According to GGA-PBEsol, CsRbH2Br4 (I422) (on the lattice of CsRbH2Cl4) has a calculated direct band gap of 4.613 eV.
At the GGA-PBEsol level, L10 InMg shows a lowest q = 0 optical phonon frequency ν_opt (minus sign if imaginary) of 138.1 cm^-1.
According to MS-PBEl, trigonal HfCrSi₂C₄ (P3m1) has a formation enthalpy of 0.06 eV per atom.
According to PBEsol+D3, tetragonal Sr₄AsBiO (I4mm) has a formation enthalpy of -1.77 eV per atom.